Calculated properties

HSE06 gives a Be dopant on a Zr site (Be_Zr) in monoclinic zirconium dioxide (charge -1, spin 1/2, about C1 symmetry, nucleus: Zr with 7 O at 2.04 to 2.27 Å, 2.27 Å from the atom with the most spin) (remark: this charge is never the stable one) a ⁹¹Zr quadrupole coupling constant C_Q of -25.4 MHz, an asymmetry parameter of the electric-field-gradient (EFG) tensor of 0.20, a net spin within the atom's Voronoi cell of -0.006 electrons, a spin-up minus spin-down s occupation in the atom's PAW sphere of -0.001 electrons, a site-projected net spin of p character (PAW sphere) of -0.001 electrons and a d-orbital spin population in the atom's PAW sphere of -0.004 electrons.